hexagonal Hf₃Co₃Ge₂Si (P6̄2m); MS2 (remark: doubtful: it includes the strain energy of another functional's geometry); ΔEf -0.7 eV atom⁻¹
cubic PtAg₃ (Pm3̄m); PBEsol (remark: doubtful: it includes the strain energy of another functional's geometry); ΔEf 0.0 eV atom⁻¹
orthorhombic Ta₇WCN₅ (Amm2); SevenNet-l3i5 (machine-learned potential); ΔEf -0.8 eV atom⁻¹
monoclinic Cr₄ZrMo₃N₈ (Cm); r2SCAN (remark: doubtful: it includes the strain energy of another functional's geometry); ΔEf -0.6 eV atom⁻¹